Simulation summary

compound, system, theory, remark, result
a free-standing (110) film of 12 cation layers cut from cubic (Fm-3m) HfO2, "bare, held to its symmetry", r²SCAN+rVV10, not checked against measurements; keeps its phase only while its symmetry is held, "mean cation Bader charge in cation layer 1 (counted from the surface, mean of both faces) 2.60 e; mean cation Bader charge in cation layer 2 (counted from the surface, mean of both faces) 2.68 e; mean cation Bader charge in cation layer 3 (counted from the surface, mean of both faces) 2.69 e; mean cation Bader charge in cation layer 4 (counted from the surface, mean of both faces) 2.70 e; mean cation Bader charge in cation layer 5 (counted from the surface, mean of both faces) 2.70 e; mean cation Bader charge in cation layer 6 (counted from the surface, mean of both faces) 2.70 e"
Pbcn ZrO2 (111) slab in vacuum (5 cation layers), "Miller indices based on a 5.0 × 5.6 × 5.2 Å unit cell, relaxed in-plane lattice constants, areas taken before relaxation, unpassivated", r²SCAN+rVV10, "not checked against measurements; the Pbcn crystal isn't quite a minimum; the film left that phase as it relaxed, and what it became depends on the search", "mean cation Bader charge in cation layer 1 (counted from the surface, mean of both faces) 2.65 e; mean cation Bader charge in cation layer 2 (counted from the surface, mean of both faces) 2.66 e; mean cation Bader charge in cation layer 3 (counted from the surface, mean of both faces) 2.66 e"